First-principles data

cubic Zn4P6N12O (I-43m, No. 217); DFT (PBEsol); theoretical min. direct gap: 3.078 eV
orthorhombic SiS2, -4.5% equibiaxial strain in (010), other strain components zero; HSE06+D3; theoretical min. direct gap: 4.391 eV; median optical transition energy: 8.825 eV; E_strain: 24.91 meV/atom; mean in-plane stress (negative in compression): -3.537 GPa
Te2Se (R3m); rMGGAC; theoretical min. direct gap: 1.203 eV
triclinic C10H4N2S2 (P-1, No. 2); DD-r²SCANH; theoretical min. direct gap: 3.730 eV
triclinic C16H30Si2 (P-1, No. 2), 2 GPa; sX-LDA; theoretical min. direct gap: 4.380 eV
andalusite (Al2SiO5), 8 GPa; evGW@r²SCAN; theoretical min. direct gap: 8.668 eV; median optical transition energy: 17.45 eV; vs measured: Al2SiO5 (andalusite, Pnnm) at ambient pressure: band gap 9.2 eV (300 K, normal-incidence specular reflectance)
tetragonal Cs2Cd2AsBi (P4mm, No. 99); HSE12 (remark: doubtful); theoretical min. direct gap: 0.595 eV
rhombohedral CdAt2 (R-3m, No. 166); rVV10; theoretical min. direct gap: 1.028 eV
triclinic HgGaBr4 (P-1, No. 2); DD-r²SCANH; theoretical min. direct gap: 4.333 eV
La2Ti2O5Se2 (I4/mmm), on the lattice of La2Hf2O5Se2; B3PW91; theoretical min. direct gap: 1.733 eV; median optical transition energy: 6.520 eV
PbF4 (C2/c); HSE06+D3; theoretical min. direct gap: 3.449 eV
rhombohedral Pb4ZnSeTe4 (R3m, No. 160); hybrid DFT (HSE06); theoretical min. direct gap: 1.620 eV
titanite-type CaGe2O5 (C2/c, No. 15), ε_biax = +1.2% in the (100) plane; DFT (PBEsol); theoretical min. direct gap: 2.462 eV
triclinic C18H12Br4 (P-1, No. 2), 8 GPa; DSH (remark: doubtful: the k-mesh, or the interpolation on it, may be too coarse); theoretical min. direct gap: 1.970 eV